Si2N2O, nitrogen recoil atom, sinoite structure, axes c < b < a, bonded to 3 Si, 200-atom cell at 0 K, kicked along [0.34 0.45 -1], 51° from pointing at a bonded neighbour, on a line that passes 1.3 Å from the Si atom 1.1 Å ahead, one trajectory after a recoil of 17.2 eV by r2SCAN molecular dynamics => primary knock-on atom (PKA) kinetic energy Ek at a simulation time of 2.92 fs 15.10 eV, primary knock-on atom (PKA) kinetic energy Ek at a simulation time of 3.66 fs 14.10 eV, primary knock-on atom (PKA) kinetic energy Ek at a simulation time of 5.16 fs 12.16 eV, primary knock-on atom (PKA) kinetic energy Ek at a simulation time of 7.58 fs 10.01 eV, primary knock-on atom (PKA) kinetic energy Ek at a simulation time of 12.23 fs 6.03 eV, primary knock-on atom (PKA) kinetic energy Ek at a simulation time of 18.07 fs 2.83 eV